Calculated properties

Within RPBE, boundary diffusion of Sb in hcp Ru along the (10-12)[1-210] symmetric tilt boundary (remark: the same calculation in r2SCAN missed its lab check) is found to have a migration barrier of the pair of substitutional Sb and a vacancy on Ru sites (along [1-210]) of 2.36 eV and a migration barrier of the pair of substitutional Sb and a vacancy on Ru sites (along [10-1-1]) of 2.81 eV.